Simulation summary

We ran r2SCAN+rVV10 on monoclinic Hg2AsCl2 in C2/m, no. 12 and found that its elastic shear modulus is 8.9 GPa, its modulus of elasticity in tension is 25.1 GPa, its ν is 0.41, its theoretical density is 7.16 g/cm3, its bulk modulus under hydrostatic loading is 43.8 GPa and its universal anisotropy index A^U is 17. We ran r2SCAN+U on triclinic MnBi2YO6 in P1, no. 1 and found that its electric field gradient (EFG) V_zz at yttrium nuclei is -6.83 ×10²¹ V/m², its EFG asymmetry parameter η at the Y site is 0.70, its electric field gradient (EFG) V_zz at manganese nuclei is 0.78 ×10²¹ V/m², its EFG asymmetry parameter η at the Mn site is 0.89, its absolute value of eQV_zz/h at the manganese nucleus is 6.21 MHz and its frequency of the uppermost Mn NQR line is 1.67 MHz.